Calculations on BaPbB<sub>2</sub>O<sub>6</sub> [No. 148] with DFT-HSE06 yield a theoretical bandgap energy of 3.64 eV.
With DFT-r2SCAN, we obtain for MgRb<sub>2</sub>Cl<sub>4</sub> [No. 139] a theoretical bandgap energy of 5.64 eV.
With DFT-r2SCAN, we obtain for PtNiCaSi<sub>2</sub> [No. 107] (no spin) a theoretical bandgap energy of 0.00 eV.
Calculations on K<sub>6</sub>Cs<sub>20</sub>Si<sub>6</sub>O<sub>25</sub> [No. 146] with DFT-r2SCAN yield a theoretical bandgap energy of 1.21 eV.